Simulation summary

[r²SCAN] NaMnSeS (Pmmn, No. 59): Na-site Vzz = -0.80 ×10²¹ V/m², ηQ(Na) = 0.78, Na quadrupolar coupling magnitude = 2.01 MHz, highest ν_NQR(Na) = 1.10 MHz, Mn-site Vzz = 2.95 ×10²¹ V/m², ηQ(Mn) = 0.29
[r2SCAN+rVV10] NbSbF10 (P-1, No. 2): mean Nb Bader volume = 8.9 Å3, mean Sb Bader volume = 8.3 Å3, mean F Bader volume = 14.8 Å3
[r2SCAN+rVV10] CsCuZnSe2 (Cmme): electron effective mass me* along the c direction = 0.44 m₀, electron effective mass along the b axis = 0.44 m₀, electron effective mass me* along the a direction = 0.47 m₀
[r²SCAN] Li3Tl3PtO8 (R-3m, No. 166): average Bader charge of Li = 0.91 e, average Bader charge of Tl = 1.50 e, average Bader charge of Pt = 1.60 e, average Bader charge of O = -1.10 e
[HSE06] CoPd2Se2 (Ibam): calculated band gap = 0.00 eV
[r2SCAN+U] Li2MgVF6 (R3, No. 146): me* (∥ ab) = 0.62 m₀, electron effective mass me* along the c direction = 0.61 m₀
[r²SCAN] Zr3Co3Zn (Cmcm): average Bader charge of Zr = 1.37 e, average Bader charge of Co = -1.25 e, average Bader charge of Zn = -0.34 e
[r2SCAN+rVV10] Ba2IrAgN (P4/mmm, No. 123): number of electrons in occupied 5p states per Ba atom = 5.9, EF-referenced center of mass of the occupied Ba 5p partial DOS = -13.78 eV, number of electrons in occupied 5d states per Ir atom = 7.8, EF-referenced center of mass of the occupied Ir 5d partial DOS = -2.80 eV, number of electrons in occupied 4d states per Ag atom = 9.9, EF-referenced center of mass of the occupied Ag 4d partial DOS = -5.02 eV
[r2SCAN+rVV10] Rb3TlNp2Se6 (C2/m): electron effective mass along the b axis = 6.0 m₀, me* (20° from [101]) = 21 m₀
[GW (G₀W₀@r2SCAN)] ZnBeTe2 (Pmn21): calculated lowest direct bandgap = 3.08 eV, quasiparticle weight at the valence band maximum = 0.79, renormalisation factor Z at the conduction-band minimum = 0.80, calculated electronic band gap Eg with SOC included = 2.72 eV, calculated smallest same-k valence-to-conduction gap with SOC = 2.87 eV
[r²SCAN] Ti4Fe7Ge6 (Im-3m): mean Ti Bader volume = 10.3 Å3, mean Fe Bader volume = 12.8 Å3, mean Ge Bader volume = 17.0 Å3
[r²SCAN] PtAuBi (F-43m, No. 216): R(450 nm) = 59 %, R(550 nm) = 53 %, R(633 nm) = 51 %, R(650 nm) = 51 %